{"compound": "Au3CuAg2I8", "space_group": "C2", "method": "GGA-PBEsol", "density of states within about 0.4 eV of the Fermi level [states/eV per atom]": 0.635, "energy of mixing from AgCu2I4 and AgAu2I4 in the I-4 structure [meV/atom]": -0.920}
{"compound": "GaTi3O", "space_group": "Cmcm", "system": "(1 1 0) surface plane, film 11.8 angstroms in thickness", "method": "SG4", "work function [eV]": 3.43}